Simulation summary

| compound | space group | method | remark | cell volume per atom [Å^3/atom] |
|---|---|---|---|---|
| CuAg$_3$Si$_2$S$_2$Se$_4$ | P1, #1 | HSE06 | - | 22.7 |
| Fe$_2$Co$_2$PtNi | P-3m1, #164 | PBEsol | - | 11.6 |
| AuB | Fmmm, #69 | r2SCAN | - | 14.4 |
| FrCsMn$_2$Br$_6$ | P-6m2, #187 | r2SCAN | not the ground state | 33.8 |